DFT results

We ran HISS on a Si dangling bond (backed by two Si and one Ge) with N in place of the Si near the interface of HfO2/SiO2 on Si0.5Ge0.5(001) strained to Si (0.6 Å into the Si0.5Ge0.5 from interface 1, the upper (001) face of Si0.5Ge0.5 against SiO2) (remark: one site in one model; the same calculation in HSE06 missed its lab check) and found that its 0/-1 CTL relative to the Si$_{0.5}$Ge$_{0.5}$ VBM is 0.94 eV.
We ran r2SCAN meta-GGA on interstitial H near the interface of SiO2 on Si0.5Ge0.5(001) strained to Si (1.1 Å into the amorphous SiO2 from interface 2, bonded to 1 O at charge +1, bonded to 1 Si at charge -1) (remark: one site in one model; its rebonding leaves an atom further out short of a bond; the same calculation in HSE06 missed its lab check) and found that its 0/-1 CTL relative to the Si$_{0.5}$Ge$_{0.5}$ VBM is 0.14 eV.